With r2SCAN+rVV10, we obtain for bis(1-dimethylamino-2-methyl-2-propoxo)tin adsorbed on α-cristobalite SiO2(101) with 4.9 single silanols per nm² (coverage 0.61 per nm², intact) (remark: this method missed its lab check; partly dissociated, with a bond stretched by over 18%) a ΔE_ads (negative means binding) of -1.44 eV.
Calculations on Ru(Me-amd)2(CO)2 adsorbed on Ru(0001) (Me-amd: N,N'-dimethylacetamidinate) with RPBE//rev-vdW-DF2 (remark: the same calculation in rev-vdW-DF2 missed its lab check) yield a binding energy to the surface (negative if bound) of -0.17 eV and a formation energy with Ru(s), CH4(g), NH3(g), H2O(g) and H2(g) as reference species of 15.07 eV.